| Formula | Symmetry | Case | Functional | Relative permittivity εr (static, AMSET input) | Polar phonon effective energy ħω_eff [meV] |
|---|---|---|---|---|---|
| Y2GeI2 | R-3m | temperature: 900, carriers: electrons, doping: 19 | phonons at Γ and the response to a field (r2SCAN+D4) | 18.4 | 24 |
| ordered Mg0.25Cd0.5Zn0.25O | Imma, #74 | - | phonons at Γ and the response to a field (r2SCAN) | 18.0 | 63 |